Simulation summary

compound; case; functional; remark; result
the gas-phase dissociation GaH2(OEt) → GaH2 + OEt; -; ωB97M-V//ωB97X-D3(BJ); "not checked against measurements; a structure keeps a stray imaginary mode"; 0 K bond dissociation energy 3.93 eV
bare Si(100), with buckled dimers (p(2×2)); "band of the Si-N stretch of N bonded to two C, Hf and Si (mixed with the skeletal bend at N bonded to two C, Hf and Si; one mode per cell) at the reacting site after the step Hf(NEtMe)4 → Hf(NEtMe)3* + NEtMe*, 1.2 nm² cell"; PBEsol; the product may have lower forms; harmonic frequency ω 607 1/cm